r2SCAN predicts that Ga12Pd6Ca (space group R-3m, rhombohedral) has a volume-specific absorption cross-section σ_abs/V of a small sphere in H₂O (400–700 nm) of 12 μm²/μm³ and a volume-specific absorption cross-section σ_abs/V of a small sphere in H₂O (700–1350 nm) of 3.5 μm²/μm³.

r2SCAN gives AuY4Ge8 (space group Pmm2, orthorhombic) a volume-specific absorption cross-section σ_abs/V of a small sphere in H₂O (400–700 nm) of 15 μm²/μm³ and a volume-specific absorption cross-section σ_abs/V of a small sphere in H₂O (700–1350 nm) of 4.6 μm²/μm³.

r2SCAN predicts that ScRu6P4 (space group P-6m2) has a volume-specific absorption cross-section σ_abs/V of a small sphere in H₂O (400–700 nm) of 11 μm²/μm³ and a volume-specific absorption cross-section σ_abs/V of a small sphere in H₂O (700–1350 nm) of 3.9 μm²/μm³.

r2SCAN gives InNb2B (space group R-3m, rhombohedral) a volume-specific absorption cross-section σ_abs/V of a small sphere in H₂O (400–700 nm) of 9.7 μm²/μm³ and a volume-specific absorption cross-section σ_abs/V of a small sphere in H₂O (700–1350 nm) of 4.7 μm²/μm³.

r2SCAN gives PtCaSb (space group Pnma, orthorhombic) a volume-specific absorption cross-section σ_abs/V of a small sphere in H₂O (400–700 nm) of 15 μm²/μm³ and a volume-specific absorption cross-section σ_abs/V of a small sphere in H₂O (700–1350 nm) of 9.5 μm²/μm³.

r2SCAN gives MgPd2Au8 (space group Immm) a volume-specific absorption cross-section σ_abs/V of a small sphere in H₂O (400–700 nm) of 22 μm²/μm³ and a volume-specific absorption cross-section σ_abs/V of a small sphere in H₂O (700–1350 nm) of 5.3 μm²/μm³.

r2SCAN predicts that GaPdZr4 (space group I422, tetragonal) has a volume-specific absorption cross-section σ_abs/V of a small sphere in H₂O (400–700 nm) of 17 μm²/μm³ and a volume-specific absorption cross-section σ_abs/V of a small sphere in H₂O (700–1350 nm) of 4.2 μm²/μm³.

r2SCAN+rVV10 predicts that Sn3SbTe2 (space group Immm) has a volume-specific absorption cross-section σ_abs/V of a small sphere in H₂O (400–700 nm) of 7.9 μm²/μm³ and a volume-specific absorption cross-section σ_abs/V of a small sphere in H₂O (700–1350 nm) of 2.2 μm²/μm³.

r2SCAN predicts that BaLaAu2 (space group P21/m) has a volume-specific absorption cross-section σ_abs/V of a small sphere in H₂O (400–700 nm) of 31 μm²/μm³ and a volume-specific absorption cross-section σ_abs/V of a small sphere in H₂O (700–1350 nm) of 6.5 μm²/μm³.

r2SCAN predicts that ZnRh2V (space group P4/mmm, tetragonal) has a volume-specific absorption cross-section σ_abs/V of a small sphere in H₂O (400–700 nm) of 9.5 μm²/μm³ and a volume-specific absorption cross-section σ_abs/V of a small sphere in H₂O (700–1350 nm) of 3.6 μm²/μm³.

r2SCAN predicts that Au2RhTi (space group P4/nmm, tetragonal) has a volume-specific absorption cross-section σ_abs/V of a small sphere in H₂O (400–700 nm) of 8.7 μm²/μm³ and a volume-specific absorption cross-section σ_abs/V of a small sphere in H₂O (700–1350 nm) of 3.9 μm²/μm³.

r2SCAN predicts that Al5Cu4Ni (space group C2/m, monoclinic) has a volume-specific absorption cross-section σ_abs/V of a small sphere in H₂O (400–700 nm) of 13 μm²/μm³ and a volume-specific absorption cross-section σ_abs/V of a small sphere in H₂O (700–1350 nm) of 6.8 μm²/μm³.

r2SCAN predicts that Ru2CaSiC (space group Cmcm, orthorhombic) has a volume-specific absorption cross-section σ_abs/V of a small sphere in H₂O (400–700 nm) of 17 μm²/μm³ and a volume-specific absorption cross-section σ_abs/V of a small sphere in H₂O (700–1350 nm) of 7.3 μm²/μm³.

r2SCAN gives Ni6ZrHf (space group P63/mmc, hexagonal) a volume-specific absorption cross-section σ_abs/V of a small sphere in H₂O (400–700 nm) of 7.9 μm²/μm³ and a volume-specific absorption cross-section σ_abs/V of a small sphere in H₂O (700–1350 nm) of 2.0 μm²/μm³.

r2SCAN+U gives MoMn2Sr3O9 (space group P-3m1, trigonal) a volume-specific absorption cross-section σ_abs/V of a small sphere in H₂O (400–700 nm) of 11 μm²/μm³ and a volume-specific absorption cross-section σ_abs/V of a small sphere in H₂O (700–1350 nm) of 6.9 μm²/μm³.

r2SCAN predicts that Re5Nd12C15 (space group P-62m, hexagonal) has a volume-specific absorption cross-section σ_abs/V of a small sphere in H₂O (400–700 nm) of 12 μm²/μm³ and a volume-specific absorption cross-section σ_abs/V of a small sphere in H₂O (700–1350 nm) of 3.7 μm²/μm³.

r2SCAN predicts that LiY2Ir (space group Fm-3m) has a volume-specific absorption cross-section σ_abs/V of a small sphere in H₂O (400–700 nm) of 19 μm²/μm³ and a volume-specific absorption cross-section σ_abs/V of a small sphere in H₂O (700–1350 nm) of 9.5 μm²/μm³.

r2SCAN gives Au2Sb (space group Cmcm, orthorhombic) a volume-specific absorption cross-section σ_abs/V of a small sphere in H₂O (400–700 nm) of 9.5 μm²/μm³ and a volume-specific absorption cross-section σ_abs/V of a small sphere in H₂O (700–1350 nm) of 2.0 μm²/μm³.

r2SCAN+rVV10 predicts that Hf2Te3Se (space group P-3m1) has a volume-specific absorption cross-section σ_abs/V of a small sphere in H₂O (400–700 nm) of 17 μm²/μm³ and a volume-specific absorption cross-section σ_abs/V of a small sphere in H₂O (700–1350 nm) of 3.3 μm²/μm³.

r2SCAN gives PtNiW (space group Imm2, orthorhombic) a volume-specific absorption cross-section σ_abs/V of a small sphere in H₂O (400–700 nm) of 8.6 μm²/μm³ and a volume-specific absorption cross-section σ_abs/V of a small sphere in H₂O (700–1350 nm) of 3.5 μm²/μm³.

r2SCAN predicts that Sn6Ni6Ca (space group Immm, orthorhombic) has a volume-specific absorption cross-section σ_abs/V of a small sphere in H₂O (400–700 nm) of 13 μm²/μm³ and a volume-specific absorption cross-section σ_abs/V of a small sphere in H₂O (700–1350 nm) of 6.0 μm²/μm³.

r2SCAN gives GaCuNiMg (space group F-43m, cubic) a volume-specific absorption cross-section σ_abs/V of a small sphere in H₂O (400–700 nm) of 17 μm²/μm³ and a volume-specific absorption cross-section σ_abs/V of a small sphere in H₂O (700–1350 nm) of 7.1 μm²/μm³.

r2SCAN predicts that SnGa2In8 (space group C2/m, monoclinic) has a volume-specific absorption cross-section σ_abs/V of a small sphere in H₂O (400–700 nm) of 4.2 μm²/μm³ and a volume-specific absorption cross-section σ_abs/V of a small sphere in H₂O (700–1350 nm) of 1.0 μm²/μm³.

r2SCAN+rVV10 gives GaZnBa3 (space group Cmcm, orthorhombic) a volume-specific absorption cross-section σ_abs/V of a small sphere in H₂O (400–700 nm) of 34 μm²/μm³ and a volume-specific absorption cross-section σ_abs/V of a small sphere in H₂O (700–1350 nm) of 6.8 μm²/μm³.

r2SCAN gives InZr3S (space group Cmcm, orthorhombic) a volume-specific absorption cross-section σ_abs/V of a small sphere in H₂O (400–700 nm) of 16 μm²/μm³ and a volume-specific absorption cross-section σ_abs/V of a small sphere in H₂O (700–1350 nm) of 5.4 μm²/μm³.

r2SCAN predicts that AlZr2C (space group R-3m, rhombohedral) has a volume-specific absorption cross-section σ_abs/V of a small sphere in H₂O (400–700 nm) of 13 μm²/μm³ and a volume-specific absorption cross-section σ_abs/V of a small sphere in H₂O (700–1350 nm) of 5.5 μm²/μm³.

r2SCAN gives MgHfGa (space group P63/mmc) a volume-specific absorption cross-section σ_abs/V of a small sphere in H₂O (400–700 nm) of 12 μm²/μm³ and a volume-specific absorption cross-section σ_abs/V of a small sphere in H₂O (700–1350 nm) of 4.6 μm²/μm³.

r2SCAN+rVV10 predicts that BaAsN (space group C2/m, monoclinic) has a volume-specific absorption cross-section σ_abs/V of a small sphere in H₂O (400–700 nm) of 18 μm²/μm³ and a volume-specific absorption cross-section σ_abs/V of a small sphere in H₂O (700–1350 nm) of 16 μm²/μm³.

r2SCAN gives Ga3PtSc2 (space group Pmm2, orthorhombic) a volume-specific absorption cross-section σ_abs/V of a small sphere in H₂O (400–700 nm) of 16 μm²/μm³ and a volume-specific absorption cross-section σ_abs/V of a small sphere in H₂O (700–1350 nm) of 4.9 μm²/μm³.

r2SCAN predicts that Ru3YSi2 (space group P6/mmm, hexagonal) has a volume-specific absorption cross-section σ_abs/V of a small sphere in H₂O (400–700 nm) of 21 μm²/μm³ and a volume-specific absorption cross-section σ_abs/V of a small sphere in H₂O (700–1350 nm) of 3.9 μm²/μm³.

r2SCAN predicts that Ga2Pt3PdLa2 (space group P3m1, trigonal) has a volume-specific absorption cross-section σ_abs/V of a small sphere in H₂O (400–700 nm) of 20 μm²/μm³ and a volume-specific absorption cross-section σ_abs/V of a small sphere in H₂O (700–1350 nm) of 6.5 μm²/μm³.

r2SCAN gives Rh2BaAsP (space group Cmcm, orthorhombic) a volume-specific absorption cross-section σ_abs/V of a small sphere in H₂O (400–700 nm) of 17 μm²/μm³ and a volume-specific absorption cross-section σ_abs/V of a small sphere in H₂O (700–1350 nm) of 9.1 μm²/μm³.